Calculated properties

r²SCAN run on CuZn2Al [Pmmn], (100) surface, 4.3 Å film finished: nearest-neighbor distance averaged over all atoms = 2.612 Å, height difference between the highest and lowest nuclei in the film = 2.283 Å, minimum nearest-neighbour distance = 2.589 Å
r²SCAN run on La4Rh [I41/amd, tetragonal], neutral La(Rh) defect, 30-atom cell, Rh-rich growth conditions finished: defect formation energy = 3.72 eV
GGA-PBEsol run on SrAg2Te2 [C2/c, monoclinic] (remark: doubtful) finished: harmonic mean of the directional hole effective masses = 0.381 m_0
r2SCAN+rVV10 run on Sc3Pd2Zn7 [C2/m, monoclinic], Pt(Pd) defect, 1 in every 6 substituted finished: DOS within ~0.4 eV of EF = 0.683 states/eV per atom
MACE-MPA-0 (machine-learned potential) run on CuMnBiSe3 [P21/m, monoclinic] (remark: not the ground state; without LO-TO splitting) finished: highest phonon wavenumber at q = 0 (without LO–TO splitting) = 188 cm⁻¹
MS-B86bl run on HfTiNbSi6 [Imm2, orthorhombic], (1 1 0) surface, 9.1 Å thin film (remark: doubtful: it includes the strain energy of another functional's geometry) finished: surface formation energy = 1.58 J/m^2
r²SCAN run on MgAu4Zn2Al [R-3m] finished: DOS within ~0.2 eV of EF = 0.243 states/eV per atom
GGA-PBEsol run on MgZn3Ag2F10 [Cm] finished: ΔEf = -2.13 eV per atom
MVS run on ZnN6 [C2, monoclinic], Cl(Zn) defect, x_Cl = 25% finished: calculated widest gap in the density of states around EF = 2.449 eV, calculated electronic gap between occupied and empty levels = 0.000 eV
GGA-PBEsol run on CaMg5Ga2 [Immm, orthorhombic], Cd(Ga) defect, 1 in every 6 substituted finished: DOS within ~0.4 eV of EF = 0.346 states/eV per atom
MACE-MPA-0 (machine-learned potential) run on K2HgSnTe4 [I-42m, tetragonal] finished: ΔEf = -0.59 eV per atom
rVV10 run on InSbSe3 [Cmc21, orthorhombic] finished: average volume per atom = 27.9 A^3/atom
LDA run on VTa3NbC5 [R3m], Mo substituting for Ta (site 3 of 3), 16.7% Mo finished: DOS within ~0.4 eV of EF = 0.419 states/eV per atom
r²SCAN run on InGa3Al4P8 [P1, triclinic] finished: unit-cell edge length a = 3.903 Å, unit-cell parameter b = 8.726 Å, cell length c = 10.33 Å
HSEsol run on Tm [Fm-3m] finished: net spin moment = 1.00 Bohr magnetons per atom [experiment: Tm (phase not stated): saturation moment per atom 7.14 μB (near 0 K)]
r²SCAN run on ScCu4Sn [F-43m, cubic], Co(Cu) defect, 1 in every 16 substituted finished: ΔE_sub = -0.30 eV
r2SCAN+rVV10 run on Ta2Ru3Al [P4/mmm, tetragonal], (1 1 0) surface, 8.8 Å thin film finished: surface formation energy = 2.60 J/m^2
r²SCAN run on MgPd4In3 [I4/mmm, tetragonal], Al(Mg) defect, 1 in every 4 substituted finished: DOS within ~0.4 eV of EF = 0.315 states/eV per atom
HSE run on D019 trinickel aluminide finished: calculated VBM–CBM gap = 0.00 eV [experiment: Ni3Al (Cu3Au type, Pm-3m): band gap 0 eV (a metal, no gap)]
HISS run on YZr3Al8 [R3m, rhombohedral], Na(Zr) defect (next to 12 Al and 4 Zr), 1 in every 12 substituted finished: DOS within ~0.4 eV of EF = 0.293 states/eV per atom
r2SCAN+rVV10 run on MnVP2O8F2 [P-1], neutral O interstitial, 28-atom cell (remark: doubtful: the result may owe much to the strain of another method's geometry) finished: calculated widest gap in the density of states around EF = 1.456 eV, calculated electronic gap between occupied and empty levels = 1.456 eV
r²SCAN run on Fe6CoGe [P4/mmm, tetragonal], neutral Fe(Ge) defect, 32-atom supercell, referenced to the pure elements finished: defect formation energy = -0.31 eV
GGA-PBEsol run on HfTaAl4 [F-43m, cubic], neutral v(Ta) defect, 24-atom simulation cell finished: DOS within ~0.4 eV of EF = 0.515 states/eV per atom
HSE run on GdP5 [P21/m, monoclinic] finished: calculated widest gap in the density of states around EF = 0.576 eV, calculated electronic gap between occupied and empty levels = 0.576 eV, maximum site-projected spin moment = 7.071 μB
HSE12 run on Nb6WPd [I4/mmm, tetragonal], (1 0 0) surface, 6.9 Å thin film finished: calculated VBM–CBM gap = 0.00 eV
mBEEF run on NpPd2Ge2 [I4/mmm, tetragonal], (1 0 0) surface, 6.2 Å thin film finished: DOS within ~0.2 eV of EF = 0.788 states/eV per atom, degree of spin polarisation around EF = 34.79 %, maximum site-projected spin moment = 4.227 μB
HISS run on SrCaMgP2, thin (110)-oriented layer, ≈8-Å-thick layer with the outermost Ca substituted by Ba, indices in the ordered crystal's lattice basis finished: electron affinity (EA) = 1.33 eV
MS1 run on TiO [P-62m] finished: DOS within ~0.4 eV of EF = 0.160 states/eV per atom
LDA run on V4W3Mn [P4/mmm, tetragonal], (1 1 0) surface, 4.2 Å thin film finished: DOS within ~0.2 eV of EF = 1.485 states/eV per atom
DD-r2SCANH run on Ga3AlP2As2 [Fmm2] finished: calculated widest gap in the density of states around EF = 2.036 eV, calculated electronic gap between occupied and empty levels = 2.036 eV
HSE run on Cd2SeTe [Cm, monoclinic], (0 1 0) surface, 11.1 Å thin film finished: surface formation energy = 0.22 J/m^2
LDA run on YScSb2 [P-3m1, trigonal], neutral Sb(i) defect, 36-atom supercell, referenced to the pure elements (remark: doubtful: it includes the strain energy of another functional's geometry) finished: defect formation energy = 1.55 eV